{"compound": "CaBi2", "space_group": "Cmcm", "method": "r²SCAN", "net spin moment [μB/atom]": 0.00}
{"compound": "Ca3Ho4O9", "space_group": "C2/m", "method": "HSE", "remark": "4f levels left out", "calculated E_gap [eV]": 4.85}
{"compound": "CsI", "space_group": "Amm2", "method": "GGA-PBE", "calculated minimum direct energy gap [eV]": 2.20, "measured": "CsI (Pm-3m): band gap = 6.4 eV (host lattice of activated phosphor)"}
{"compound": "HfTaCo6Be2B2", "space_group": "P6/mmm", "method": "r²SCAN", "calculated E_gap [eV]": 0.00}